With BLYP, we obtain for neutral Ar in an interstitial position (Arᵢ) in Hf₆PdGa₂ (P6̄2m) (pure-element reservoirs, 27-atom supercell) (remark: doubtful: it includes the strain energy of another functional's geometry) an E_f of 7.41 eV.

Calculations on a (010)-oriented NbTi₅C₆ surface (C2/m) (13.8 Å slab) with r²SCAN yield a surface energy σ of 3.77 J m⁻².

With r²SCAN, we obtain for HfTiRu (Cmcm) a V/N of 16.8 Å³/atom.

Calculations on SrHI (P4/nmm) with r2SCAN+rVV10 yield a calculated max. energy gap near E_F of 3.842 eV and a calculated HOMO-LUMO gap of 3.842 eV.

With r²SCAN, we obtain for BeCd₃Te₄ (P4̄3m) a lattice constant a of 6.329 Å.

With vdW-DF-cx, we obtain for a (101)-oriented CaNi₂Cu₄ surface (I4/mmm) (7.6 Å slab) an E_vac − E_F of 4.49 eV.

With rVV10, we obtain for MnS2 (P-3m1) a lattice constant a of 3.384 Å, a lattice parameter c of 5.457 Å, a D_calc of 3.654 g/cc, an average distance from each atom to its closest neighbor of 2.355 Å and a mean layer spacing of 5.457 Å. Measurements on MnS2 (Pa-3) find a density of 3.463 g/cm³ (specific gravity relative to water).

Calculations on a Bi-on-Ge substitution (BiGe) in orthorhombic copper germanate (Bi doping level: 25%) with HLE16 (remark: not the ground state; doubtful: the moment doesn't fit the electron count, so bands are partly filled on this k-mesh) yield a total magnetization of the cell of 1.232 μB and a largest on-site spin moment of 0.180 μB.

Calculations on Ge substituting for Si in Zr3C2Si (P63/mmc) (1 in 8) with rVV10 yield an electronic density of states near the Fermi level (within about 0.4 eV) of 0.294 states/eV per atom.

With HSE, we obtain for a (010)-oriented Ga₄AlP₃Sb₂ surface (Cm) (8.1 Å slab) a calculated E_g^dir of 1.778 eV.

With AM05, we obtain for Co₃Ni (P6̄m2) an electronic density of states near the Fermi level (within about 0.4 eV) of 1.073 states/eV per atom, a spin polarisation near the Fermi level of -50.30 % and a largest on-site spin moment of 1.557 μB.

With HSE, we obtain for a neutral Ag antisite on the Pd site (AgPd) (next to 4 Ag, 2 Bi and 6 Pd) in Pd₅Ag₂Bi (C2/m) (32-atom supercell) an electronic density of states near the Fermi level (within about 0.4 eV) of 0.309 states/eV per atom.